When the aqueous equilibrium [NbO(OH)4(H2O)]⁻ + C6H6O2 ⇌ [NbO(C6H4O2)(OH)2(H2O)]⁻ + 2 H2O (ligand, in any protonation state: catecholate) is calculated with PBE0-D3(BJ)/SMD//B3LYP-D4 with no outer waters (remark: not checked against measurements, and ωB97M-V/SMD's mean absolute error on binding constants is 8.1 log units), the log10 of the equilibrium constant at 25 °C is 10.4.
When pyridine adsorbed on fluorinated wurtzite ZnO(10-10), with 11.9 F per nm² (coverage 0.75 per nm², intact) is calculated with r2SCAN+rVV10 (remark: not checked against measurements; the surface is metastable, as it has a lower form; a bond of the surface opens), the adsorption energy (negative if bound) is -1.53 eV.
We ran B2GP-PLYP-D3(BJ)//ωB97X-D3(BJ) on the gas-phase dissociative ionization e⁻ + WO2Et2 → WO2Et + C2H5⁺ + 2 e⁻ (remark: not checked against measurements) and found that its thermochemical threshold energy at 0 K is 11.37 eV.
We ran LAK on r2SCAN geometries on a Zn atom (bonded to 5 O; 3.27 Å from the defect) at interstitial H (charge -1; as a hydroxyl; nearest metals Zn at 2.5 Å, In at 2.7 Å, Zn at 2.7 Å, In at 3.0 Å and Ga at 3.1 Å) in a-InGaZnO (In:Ga:Zn = 2:2:1) (remark: such values missed their lab check; a learned potential made the glass; metals trap two of the electrons, and in HSE06 such forms are almost never as stable as charge +1; the sign means little, as η is near 1) and found that its quadrupole coupling C_Q of ⁶⁷Zn is 19.1 MHz.